[r²SCAN] hexagonal Sc₂Fe₃Al (space group P6₃/mmc, hexagonal): EFG tensor eigenvalue V_zz for Sc = 0.31 ×10²¹ V/m², asymmetry parameter η of the Sc EFG tensor = 0.00, Sc NQCC (absolute value) = 1.68 MHz, highest pure quadrupole resonance frequency of scandium = 0.359 MHz, EFG tensor eigenvalue V_zz for Fe = -6.51 ×10²¹ V/m², asymmetry parameter η of the Fe EFG tensor = 0.31
[r²SCAN] tetragonal Hf₅BN₄ (space group I4/m, tetragonal): EFG tensor eigenvalue V_zz for B = 0.41 ×10²¹ V/m², asymmetry parameter η of the B EFG tensor = 0.00, B NQCC (absolute value) = 0.404 MHz, highest pure quadrupole resonance frequency of boron = 0.202 MHz, EFG tensor eigenvalue V_zz for N = 0.61 ×10²¹ V/m², asymmetry parameter η of the N EFG tensor = 0.34